DFT results

## Fe2VP3O12 in C2/c, #15
r2SCAN+U results
mean atoms-in-molecules (AIM) basin volume for Fe: 7.6 Å³
mean atoms-in-molecules (AIM) basin volume for V: 9.0 Å³
mean atoms-in-molecules (AIM) basin volume for P: 2.8 Å³
mean atoms-in-molecules (AIM) basin volume for O: 14.9 Å³

## HfNi2Ga5 in I4/mmm
DFT-r2SCAN results
mean atoms-in-molecules (AIM) basin volume for Hf: 14.7 Å³
mean atoms-in-molecules (AIM) basin volume for Ni: 12.3 Å³
mean atoms-in-molecules (AIM) basin volume for Ga: 15.0 Å³

## intermetallic SrCu2 in I41/amd, #141
DFT-r2SCAN results
mean atoms-in-molecules (AIM) basin volume for Sr: 19.8 Å³
mean atoms-in-molecules (AIM) basin volume for Cu: 23.1 Å³

## Er2FeGa8 in P4/mmm
DFT-r2SCAN results
mean atoms-in-molecules (AIM) basin volume for Er: 15.4 Å³
mean atoms-in-molecules (AIM) basin volume for Fe: 13.5 Å³
mean atoms-in-molecules (AIM) basin volume for Ga: 18.7 Å³

## intermetallic Ba3Pt2Sn4 in C2/m, #12
DFT-r2SCAN results
mean atoms-in-molecules (AIM) basin volume for Ba: 29.2 Å³
mean atoms-in-molecules (AIM) basin volume for Pt: 34.0 Å³
mean atoms-in-molecules (AIM) basin volume for Sn: 33.4 Å³

## BaFe3C4O12 in R3, #146
r2SCAN+U results
mean atoms-in-molecules (AIM) basin volume for Ba: 21.9 Å³
mean atoms-in-molecules (AIM) basin volume for Fe: 10.0 Å³
mean atoms-in-molecules (AIM) basin volume for C: 3.1 Å³
mean atoms-in-molecules (AIM) basin volume for O: 13.5 Å³

## Na2CaEuF8 in I-4m2
DFT-r2SCAN results
mean atoms-in-molecules (AIM) basin volume for Na: 8.0 Å³
mean atoms-in-molecules (AIM) basin volume for Ca: 11.3 Å³
mean atoms-in-molecules (AIM) basin volume for Eu: 13.3 Å³
mean atoms-in-molecules (AIM) basin volume for F: 14.7 Å³

## BaCrN2 (barium chromium nitride) in Cmce, #64
DFT-r2SCAN results
mean atoms-in-molecules (AIM) basin volume for Ba: 24.6 Å³
mean atoms-in-molecules (AIM) basin volume for Cr: 8.7 Å³
mean atoms-in-molecules (AIM) basin volume for N: 15.8 Å³